At the rev-vdW-DF2 level, the transition state for diffusion of S into the Si/Ti-terminated C54-TiSi2(131) surface (axes a < b < c, 1.4 S atoms/nm², between its most stable site on the surface and that 2.15 to 4.3 Å deep) (remark: the saddle leads to a state with a displaced host atom) shows a z(S) − z(top atoms of clean surface) of -2.92 angstrom, a shortest S–Si distance of 2.20 angstrom, a shortest S–Ti distance of 2.47 angstrom and a net Bader charge of S of -1.22 e.
At the rev-vdW-DF2 level, the activated complex for sulfur diffusion into the silicon-terminated (10-12) face of NbSi<sub>2</sub> (sulfur coverage 1.0 nm⁻², connecting the most favorable sites at most 2.15 Å and 2.15–4.3 Å beneath the surface) (remark: the saddle leads to a state with a displaced host atom) shows a z(S) − z(top atoms of clean surface) of -4.14 angstrom, a shortest S–Si distance of 2.25 angstrom, a shortest S–Nb distance of 2.50 angstrom and a net Bader charge of S of -1.47 e.